First-principles data

formula, symmetry, theory, remark, ΔEf [eV per atom]
Cs2BiSbO4, C2, MACE-MPA-0+D3(BJ) (machine-learned potential), doubtful: it relaxed to a cell whose proportions differ from the given one's by over 8%, -1.6
Li2VF6, P-31m, PBEsol, -, -2.9
C6H8Cl2N2Ni, P2/c, rVV10, -, -0.3
Sc4In2BN7, I4mm, PBEsol, -, -0.9
Ba4NiSbO8, Cmmm, BLYP, doubtful: it includes the strain energy of another functional's geometry, -2.2
CoPt3Fe12, P4/mmm, PET-OMat-S (machine-learned potential), -, -0.1
ordered Hg0.25Zn0.75Se, P-4m2, HSE06, -, -0.7
hexagonal Pd2Ge, P-62m, r²SCAN+rVV10, -, -0.5
YLuAl2O6, P4/mmm, SevenNet-l3i5 (machine-learned potential), -, -3.2
Sr3Ca3As4P2, P-62m, SCAN, doubtful: it includes the strain energy of another functional's geometry, -1.2
Pb2Zn3STe4, R3m, PET-MAD-S 1.6 (machine-learned potential), -, -0.5
MnAl2, P4/mmm, LDA, doubtful: it includes the strain energy of another functional's geometry, -0.2